Simulation summary

## CoNiGeSi3 (R3m, rhombohedral)
DFT-r2SCAN results
density of states within about 0.4 eV of the Fermi level: 0.219 states/eV per atom

## ZrTi5N6 (C2/m, monoclinic)
DFT-PBE results
density of states within about 0.4 eV of the Fermi level: 0.426 states/eV per atom

## TaNbCN (P3m1, trigonal), Zr replacing Nb, 11.1% Zr doping
DFT-PBEsol results
density of states within about 0.4 eV of the Fermi level: 0.383 states/eV per atom

## Ti3Co3GeSi2 (P31m, trigonal), neutral missing Ti atom, 27-atom simulation cell
vdW-DF-C09 results
density of states within about 0.4 eV of the Fermi level: 0.730 states/eV per atom

## InAu2Bi (P-6m2), Cd substituting for In, 1 in 8
DFT-r2SCAN results
remark: doubtful
density of states within about 0.4 eV of the Fermi level: 0.311 states/eV per atom

## WNb2 (P-3m1, trigonal), Ta replacing W, in-plane biaxial strain of +1%, (0001) orientation (pseudocubic {111}), 1-in-9 substitution
DFT-PBE results
density of states within about 0.4 eV of the Fermi level: 0.960 states/eV per atom

## Sr2Pd2In (C2/c, monoclinic), Pb replacing In, 25% Pb doping
DFT-r2SCAN results
density of states within about 0.4 eV of the Fermi level: 0.441 states/eV per atom

## Pt3Al (I4/mcm), Sn substituting for Al, 1 in 8
DFT-PBEsol results
remark: doubtful: the average over energy may be far from the value at the Fermi level itself, and can even change the other way
density of states within about 0.4 eV of the Fermi level: 0.526 states/eV per atom

## WCr2P3 (P-6m2), Pb substituting for Cr, 1 in 8
DFT-PBEsol results
density of states within about 0.4 eV of the Fermi level: 0.610 states/eV per atom

## FeCo3PtNi3 (P-4m2, tetragonal)
WC results
density of states within about 0.4 eV of the Fermi level: 1.145 states/eV per atom
spin polarisation near the Fermi level: -45.80 %
largest spin moment on one atom: 2.635 μB

## ordered Hf3Zr0.5Ti0.5CN3 (Pm, monoclinic)
DFT-PBEsol results
density of states within about 0.4 eV of the Fermi level: 0.292 states/eV per atom

## Hf2InC MAX phase
DFT (LDA) results
density of states within about 0.4 eV of the Fermi level: 0.274 states/eV per atom

## Nb4WCN4 (P3m1, trigonal), neutral missing N atom (site 3 of 4), 40-atom simulation cell
DFT-PBEsol results
density of states within about 0.4 eV of the Fermi level: 0.328 states/eV per atom

## InGa2Bi3 (P3m1), neutral Bi vacancy (next to 1 Ga and 3 In), 24-atom cell
DFT-PBE results
remark: doubtful
density of states within about 0.4 eV of the Fermi level: 0.297 states/eV per atom

## Ti3WCN (Imm2, orthorhombic), neutral H interstitial defect, 30-atom simulation cell
DFT-PBE results
density of states within about 0.4 eV of the Fermi level: 0.523 states/eV per atom

## NbSiC2 (P3m1, trigonal), neutral Si antisite on the Nb site, 36-atom simulation cell
DFT-PBEsol results
density of states within about 0.4 eV of the Fermi level: 0.368 states/eV per atom

## TaW2ZrS8 (Pmm2, orthorhombic)
r2SCAN+D3(BJ) results
density of states within about 0.4 eV of the Fermi level: 0.389 states/eV per atom

## WGeSi (I4mm), Ga substituting for Ge, 1 in 9
DFT-PBE results
density of states within about 0.4 eV of the Fermi level: 0.213 states/eV per atom

## RuIr2NiSi8 (Cmmm)
DFT (LDA) results
density of states within about 0.4 eV of the Fermi level: 0.355 states/eV per atom

## ZrMoS4 (P-6m2, hexagonal), Bi replacing Mo, 1 out of 4
MS2 results
density of states within about 0.4 eV of the Fermi level: 0.366 states/eV per atom

## Ce2YO3 (P-3m1, trigonal)
optB86b-vdW+U results
remark: doubtful
density of states within about 0.4 eV of the Fermi level: 0.734 states/eV per atom

## RhPt2 (P-3m1, trigonal), Pd replacing Rh, in-plane biaxial strain of +1.5%, (0001) orientation (pseudocubic {111}), 1-in-9 substitution
DFT-PBE results
remark: doubtful: the average over energy may be far from the value at the Fermi level itself, and can even change the other way
density of states within about 0.4 eV of the Fermi level: 1.668 states/eV per atom

## TaMoSe4 (P-6m2, hexagonal), (0001) biaxial strain, ε∥ = -0.75%
optB88-vdW results
density of states within about 0.4 eV of the Fermi level: 0.371 states/eV per atom

## Mg2CdAs2 (P-4m2), Ag substituting for Mg, 12.5% Ag
DFT-PBE results
density of states within about 0.4 eV of the Fermi level: 0.203 states/eV per atom

## NbMoCo4 (F-43m)
DFT-PBEsol results
density of states within about 0.4 eV of the Fermi level: 1.660 states/eV per atom

## Sn4Si4C5Ge3 (Pm)
DFT-r2SCAN results
density of states within about 0.4 eV of the Fermi level: 0.117 states/eV per atom

## Nb2AlC MAX phase (P63/mmc)
DFT-PBE results
density of states within about 0.4 eV of the Fermi level: 0.370 states/eV per atom

## VMoN2 (P-3m1)
DFT-PBE results
density of states within about 0.4 eV of the Fermi level: 0.468 states/eV per atom

## hexagonal close-packed Ti, neutral vacancy, 36-atom simulation cell
DFT-PBE results
density of states within about 0.4 eV of the Fermi level: 1.293 states/eV per atom

## Ag (C2/m, monoclinic), substitutional Pt impurity, 3.7% Pt doping
revPBE results
remark: doubtful: the k-mesh, or the interpolation on it, may be too coarse
density of states within about 0.4 eV of the Fermi level: 0.264 states/eV per atom

## SbTaS2Se2 (P-6m2, hexagonal), neutral Sb antisite on the Se site, 24-atom simulation cell
r2SCAN+rVV10 results
density of states within about 0.4 eV of the Fermi level: 0.291 states/eV per atom

## RhCoAl2 (P4/mmm, tetragonal), Zn replacing Co, 25% Zn doping
DFT-r2SCAN results
density of states within about 0.4 eV of the Fermi level: 0.326 states/eV per atom
spin polarisation near the Fermi level: 16.21 %
net spin moment of the cell: 2.399 μB
largest spin moment on one atom: 0.974 μB